Simulation summary

1. C2 Si1 W1 [Cm], -0.5% [100] uniaxial strain: DFT-r2SCAN lattice constant a 26.78 Å, lattice constant b 3.089 Å, lattice constant c 5.611 Å, density 8.457 g/cm³, mean distance to the nearest neighbour 1.917 Å, shortest distance from C to its first shell of neighbours 1.823 Å
2. C1 Ge4 Si3 Sn2 [R3m]: GFN1-xTB (tight binding) volume 22 Å³/atom
3. Al1 Ga1 In1 Sb3 [P3m1]: PET-MAD-S 1.6 (machine-learned potential) volume 31 Å³/atom
4. Hf1 Nb1 O8 Zr2 [Pmm2], +2.4% (001) biaxial strain: DFT-PBE longest distance from O to its first shell of neighbours 2.100 Å, strain normal to the (001) plane -0.950 %
5. zinc-blende ZnSe [F-43m], +3% biaxial strain in the (001) plane: Stillinger-Weber (force field) energy relative to the unstrained cell 12.27 meV/atom, mean in-plane stress, positive in tension 2.929 GPa
6. cubic SrVO₃, spin-paired calculation: DFT-r2SCAN (remark: doubtful) energy relative to the ferromagnetic start 71.13 meV per V atom
7. B4N3P [Cm], +2.4% shear strain between [010] and [100]: DFT-PBE calculated smallest direct gap 2.071 eV
8. AlBN2 [P3m1]: DFT-PBEsol calculated band gap 1.9 eV
9. C15 TiCo₂ [Fd3̄m]: DFT-PBE density of states within about 0.2 eV of the Fermi level 1.392 states/eV per atom, largest spin moment on one atom 0.683 μB
10. InGaSb2 [P3m1]: PET-OMAD-S (machine-learned potential) volume 32 Å³/atom
11. Rb2ZnSeSO6 [R-3m]: DFT-PBEsol mean electron effective mass 0.58 m_e
12. Cr2 O9 Sr3 Ti1 [P3̄m1]: DFT-r2SCAN net magnetic moment 0.1 μB/atom